{"formula": "ordered Ta0.75Nb0.25C", "sg": "Pm-3m", "xc": "DFT (PBE)", "cell length a [Å]": 4.479, "crystal density [g/cm³]": 12.64, "⟨dNN⟩ [Å]": 2.239}